Calculated properties

## hexagonal ScCuSn intermetallic (P6₃mc, hexagonal), compare: structure
DFT-LDA results
volume in the local-density approximation: 17.90 Å³ per atom
LDA-calculated formation enthalpy ΔHf at 0 K: -0.617 eV per atom